Ge2 Se1 Te1 (P2$_1$/m) by LDA+SOC (remark: doubtful: the gap is so narrow that the bands may be crossed or inverted) → calculated lowest direct band-gap energy E$_{dir}$ 0.261 eV
TiCrI6 (R3), sheet, 2 layers by PBE+D3(BJ) → average nearest-neighbor distance 2.741 Å, separation of the outermost nuclei along the surface normal 9.719 Å, mean interlayer spacing ⟨d⟩ 6.540 Å